Simulation summary

GeSi2N4 (I-42d), neutral Si vacancy, 28-atom cell by DFT (PBEsol) -> total spin moment per cell 4 μ_B, maximum local spin moment 0.248 μ_B